First-principles data

Ge(100)-(2×1), with one H on each dimer atom, etch step (*Ge)2(*GeH)GeF + HF(g) → (*Ge)2GeF2 + *GeH2 (HF breaking the Ge-Ge dimer bond), 1.28 nm² cell | HSE06-D3(BJ)//r2SCAN+rVV10 with a ωB97M-V cluster correction (remark: not checked against measurements) | initial-state adsorption energy E_ad (negative for binding) -0.49 eV
anatase TiO2 with 4 P for Ti and 1 Ti vacancy in 16 formula units, lowest arrangement found, stress-free, space group P1, the ideal anatase cell's axes a ≤ b | DFT-PBEsol (remark: not checked against measurements; includes local shifts around the defects) | polar displacement parallel to a averaged over titanium sites 0.021 Å | mean polar displacement Δ_Ti along b 0.094 Å | mean Ti polar displacement ⟨u_c⟩ 0.099 Å | formal-charge ionic polarization 35.8 μC/cm2
cleavage of Si₂H₆* into SiH₃SiH₂* and H* on the (111) face of rhodium predosed with 2.5 Me-amd per square nanometre, 1.57 nm² cell, Me-amd: N,N'-dimethylacetamidinate | optB88-vdW//rev-vdW-DF2 (remark: not checked against measurements; it may split as it lands; an adsorbate has partly split) | ΔE_rxn (species adsorbed separately) -3.75 eV
indium monophosphide (InP) in F4̄3m, no. 216, Si dopant on the P sublattice at the In-core Lomer dislocation (pure edge), Burgers vector 1/2⟨110⟩, line along ⟨110⟩, glide plane (001), core structure: 5/7 ring, one defect per 16.7 Å of line | DFT-r2SCAN (remark: this method missed its lab check in Si; the core shifts or is rebuilt, so it depends on the defects' spacing; includes the potential of a charged line, which depends on the cell; the crystal between the cell's cores is strongly sheared) | E_b to the dislocation (E_b > 0 attractive), E_F at midgap, q_core = +1, q_bulk = -1 0.48 eV | binding energy to the dislocation in charge state -1 (positive = attractive) 0.55 eV